Task: estimate the LDA result for chlorine incorporated on the phosphorus sublattice (8-fold site) in alpha-tungsten diphosphide (x_Cl = 12.5%).
Answer: DOS within ~0.4 eV of EF 0.360 states/eV per atom

Task: estimate the r²SCAN result for S substituting for N (site 3 of 4) in HfTi5N6 [P4/mmm] (1 in 24).
Answer: DOS within ~0.4 eV of EF 0.406 states/eV per atom

Q: What does vdW-DF-cx give for HfPt4In [P2_1/m]?
A: The DOS within ~0.4 eV of EF is 0.362 states/eV per atom.

Q: What does r²SCAN give for PdPt2Si2 [P4/mbm]?
A: The DOS within ~0.4 eV of EF is 0.151 states/eV per atom, the polycrystalline shear modulus in the Voigt-Reuss-Hill approximation is 42.28 GPa, the VRH Young's modulus is 118.8 GPa, the stiffness matrix element C11 is 261.6 GPa, the stiffness matrix element C12 is 184.4 GPa and the stiffness matrix element C13 is 189.0 GPa.

Q: What does r²SCAN give for As substituting for Ge (site 2 of 2) in Ba4Ge2O [P21/m] (25% As)?
A: The DOS within ~0.4 eV of EF is 0.373 states/eV per atom.

Task: estimate the r2SCAN+SOC result for Sb substituting for As (site 2 of 2) in Sc5As4Se [C2/m] (1 in 12).
Answer: DOS within ~0.4 eV of EF 0.232 states/eV per atom

Q: What does HSE give for neutral hydrogen in an interstitial position in Rh5GaS8 [F222] (calculated in a cell of 28 atoms)?
A: The DOS within ~0.4 eV of EF is 0.247 states/eV per atom.

Q: What does HISS give for a neutral aluminum-on-copper antisite defect in TiCuAl [P-6m2] (calculated in a cell of 36 atoms)?
A: The DOS within ~0.4 eV of EF is 0.430 states/eV per atom.